Computed values

[DFT (r2SCAN)] Ni₃Sc₅ [P6₃/mcm]: nearest neighbours (Sc–Ni) = 2.72 Å
[DFT (r2SCAN)] CuPt₃Pd₁₂ [P4/mmm]: nearest neighbours (Pd–Cu) = 2.71 Å, nearest neighbours (Pd–Pd) = 2.71 Å, nearest neighbours (Pd–Pt) = 2.76 Å
[r2SCAN+rVV10] GaAg₂TlTe₄ [I4̄]: nearest neighbours (Ga–Te) = 2.63 Å, nearest neighbours (Ag–Te) = 2.76 Å, nearest neighbours (Tl–Te) = 2.87 Å
[r2SCAN+U] RbHg2FeF8 [P-1]: nearest neighbours (Fe–F) = 1.90 Å, nearest neighbours (Hg–F) = 2.09 Å, nearest neighbours (Rb–F) = 2.73 Å
[DFT (r2SCAN)] Mo₄Zr [I4/m]: nearest neighbours (Mo–Mo) = 2.73 Å, nearest neighbours (Zr–Mo) = 2.84 Å
[r2SCAN+U] CoCuYBaO₅ [P4mm]: nearest neighbours (Co–O) = 1.78 Å, nearest neighbours (Cu–O) = 1.94 Å, nearest neighbours (Y–O) = 2.36 Å, nearest neighbours (Ba–O) = 2.76 Å
[r2SCAN+U] U₂BaCs₂O₇ [I4/mmm]: nearest neighbours (U–O) = 1.98 Å, nearest neighbours (Ba–O) = 2.96 Å, nearest neighbours (Cs–O) = 3.14 Å
[r2SCAN+rVV10] Ba8Sb5S [I-4]: nearest neighbours (Ba–S) = 3.31 Å, nearest neighbours (Ba–Sb) = 3.44 Å
[r2SCAN+rVV10] GdTl₃Br₆ [C2]: nearest neighbours (Gd–Br) = 2.82 Å, nearest neighbours (Tl–Br) = 3.22 Å
[DFT (r2SCAN)] Ba2SiS8O28 [P21/c]: nearest neighbours (S–O) = 1.42 Å, nearest neighbours (Si–O) = 1.77 Å, nearest neighbours (Ba–O) = 2.68 Å
[DFT (r2SCAN)] AlCuY₂ [P4/mmm]: nearest neighbours (Y–Cu) = 3.01 Å, nearest neighbours (Y–Al) = 3.14 Å
[DFT (r2SCAN)] TiNbFe4 [F-43m]: nearest neighbours (Fe–Fe) = 2.42 Å, nearest neighbours (Nb–Fe) = 2.84 Å, nearest neighbours (Ti–Fe) = 2.84 Å
[r2SCAN+rVV10] Hg2PuCl8 [P-1]: nearest neighbours (Hg–Cl) = 2.39 Å, nearest neighbours (Pu–Cl) = 2.57 Å
[r2SCAN+rVV10] C₁₀H₁₀Br₂Cl₄CoN₂ [P1̄]: nearest neighbours (N–H) = 1.03 Å, nearest neighbours (H–C) = 1.08 Å, nearest neighbours (C–C) = 1.38 Å, nearest neighbours (C–Br) = 1.88 Å, nearest neighbours (H–Cl) = 2.07 Å, nearest neighbours (Co–Cl) = 2.25 Å
[DFT (r2SCAN)] Al₆NbZr [P4/mmm]: nearest neighbours (Al–Al) = 2.75 Å, nearest neighbours (Nb–Al) = 2.75 Å, nearest neighbours (Zr–Al) = 2.75 Å
[DFT (r2SCAN)] Ga₃Ni₄Ta [R3̄m]: nearest neighbours (Ni–Ga) = 2.44 Å, nearest neighbours (Ta–Ni) = 2.57 Å
[DFT (r2SCAN)] LaHf2Rh2 [I4/mmm]: nearest neighbours (Hf–Rh) = 2.65 Å, nearest neighbours (La–Rh) = 3.46 Å
[DFT (r2SCAN)] Al₆ZnCuLa₂ [P4mm]: nearest neighbours (Cu–Al) = 2.42 Å, nearest neighbours (Zn–Al) = 2.48 Å, nearest neighbours (La–Al) = 3.21 Å
[DFT (r2SCAN)] Sc₂YIO₈ [Cmmm]: nearest neighbours (I–O) = 1.88 Å, nearest neighbours (Sc–O) = 2.01 Å, nearest neighbours (Y–O) = 2.16 Å
[DFT (r2SCAN)] AlGa₃Ni₄ [R3]: nearest neighbours (Ni–Al) = 2.39 Å, nearest neighbours (Ni–Ga) = 2.39 Å
[DFT (r2SCAN)] InPd₂La [P6₃/mmc]: nearest neighbours (Pd–In) = 2.78 Å, nearest neighbours (La–Pd) = 3.07 Å
[DFT (r2SCAN)] TaRu3 [Imm2]: nearest neighbours (Ta–Ru) = 2.67 Å, nearest neighbours (Ru–Ru) = 2.70 Å
[DFT (r2SCAN)] PtTi₂ [I4/mmm]: nearest neighbours (Ti–Pt) = 2.73 Å
[r2SCAN+U] Ni₃Zn₂SbO₈ [R3̄m]: nearest neighbours (Zn–O) = 1.96 Å, nearest neighbours (Ni–O) = 1.98 Å, nearest neighbours (Sb–O) = 1.99 Å
[DFT (r2SCAN)] Sn₂Li₇ [Cmmm]: nearest neighbours (Li–Li) = 2.68 Å, nearest neighbours (Li–Sn) = 2.83 Å
[DFT (r2SCAN)] Al₃Cu₂NiTiSc₂ [Amm2]: nearest neighbours (Ni–Al) = 2.41 Å, nearest neighbours (Cu–Al) = 2.57 Å, nearest neighbours (Ti–Cu) = 2.66 Å, nearest neighbours (Sc–Cu) = 2.72 Å
[DFT (r2SCAN)] BiCuMgS3 [P21/m]: nearest neighbours (Cu–S) = 2.32 Å, nearest neighbours (Mg–S) = 2.51 Å, nearest neighbours (Bi–S) = 2.81 Å
[DFT (r2SCAN)] Ga₂Pd₄YCa [P6̄m2]: nearest neighbours (Pd–Ga) = 2.60 Å, nearest neighbours (Y–Pd) = 2.92 Å, nearest neighbours (Ca–Pd) = 3.03 Å
[r2SCAN+U] CuK₂Si₄O₁₀ [P2₁/m]: nearest neighbours (Si–O) = 1.58 Å, nearest neighbours (Cu–O) = 1.93 Å, nearest neighbours (K–O) = 2.69 Å
[DFT (r2SCAN)] Sn₃Pt₄La₂Ge [P4̄m2]: nearest neighbours (Pt–Ge) = 2.61 Å, nearest neighbours (Pt–Sn) = 2.61 Å, nearest neighbours (La–Sn) = 3.44 Å
[DFT (r2SCAN)] In₅Ag₅Mg₂ [Pmmm]: nearest neighbours (Ag–In) = 2.71 Å, nearest neighbours (Mg–Ag) = 2.93 Å
[DFT (r2SCAN)] In₃Zr₂Hf₄C₃ [C2/c]: nearest neighbours (Hf–C) = 2.26 Å, nearest neighbours (Zr–C) = 2.30 Å, nearest neighbours (Hf–In) = 3.15 Å